Calculated properties

formula & space group & functional & E$_{form}$ [eV/atom] \\
\hline
Sr$_{3}$Ni$_{4}$ & C2/m, No. 12 & r²SCAN+rVV10 & 0.1 \\